Computed values

| Crystal | Case | Theory | Remark | Result |
|---|---|---|---|---|
| the gas-phase protolysis WCl6 + CH3OH → W(CH3O)Cl5 + HCl | - | ωB97M-V//ωB97X-D3(BJ) (ωB97X-V for some structures) | this method missed its lab check on activation energies; part of the path wasn't followed, so the barrier may be higher | enthalpy barrier at 298 K with respect to the free reactants on the singlet potential energy surface 59.5 kJ mol⁻¹ |
| bimolecular gas-phase abstraction step H + SiH3I → SiH3 + HI | - | PBE0-D3(BJ)//ωB97X-D3(BJ) | the same calculation in ωB97M-V missed its lab check on activation energies; the saddle lies below the separated products | enthalpy of the doublet transition state relative to the separated reactants at 298 K 10.6 kJ mol⁻¹ |
| the gas-phase reaction Al(iPr-amd)Cl2 → Al(CH3)Cl2 + CH3CH(CH3)NC(CH3)NCHCH3 | iPr-amd: N,N'-diisopropylacetamidinate | r2SCAN+rVV10//PBE0-D3(BJ) | the same calculation in ωB97M-V missed its lab check on main-group barriers; the saddle lies below the separated products; a bond opens before this saddle, over an unknown barrier | activation enthalpy ΔH‡ at 298 K, one step 235.6 kJ mol⁻¹ |
| gas-phase reaction TaCl5 + HF → TaFCl4 + HCl | - | r2SCAN-D4//PBE0-D3(BJ) | not checked against measurements; the reactants first form a complex; the barrier from the reactants' complex may be much higher | single-step enthalpy barrier at 298 K from separated reactants -17.0 kJ mol⁻¹ |
| gas-phase reaction GaF3 + HCOOH → Ga(HCOO)F2 + HF | - | PBE0-D3(BJ)//ωB97X-D3(BJ) | the same calculation in ωB97M-V missed its lab check on activation energies; the saddle lies below the separated products | enthalpy barrier at 298 K with respect to the free reactants on the singlet potential energy surface -61.2 kJ mol⁻¹ |
| gas-phase reaction BMe3 + H2S → BMe2(SH) + CH4 | - | PBE0-D3(BJ) | not checked against measurements; the barrier from the reactants' complex may be much higher | single-step enthalpy barrier at 298 K from separated reactants 70.2 kJ mol⁻¹; activation entropy at 298 K and 1 bar for a single step, relative to separated reactants -168 J/(mol K) |
| gas-phase reaction SiH3(NHMe) → SiH4 + HN=CH2 | - | PBE0-D3(BJ) | not checked against measurements | ΔH‡_298K for a single step 326.8 kJ mol⁻¹; entropy change from reactants to transition state at 298 K and 1 bar, one step -17 J/(mol K) |
| gas-phase reaction CH3NHCN → CH2NCN + H2 | - | r2SCAN-D4//PBE0-D3(BJ) | the same calculation in ωB97M-V missed its lab check on main-group barriers | activation enthalpy ΔH‡ at 298 K, one step 372.6 kJ mol⁻¹ |